Simulation summary

When Rh2CuAl3 (space group P4/mmm, No. 123) is calculated with HSE06, the density of states within about 0.2 eV of the Fermi energy is 0.180 states/eV per atom.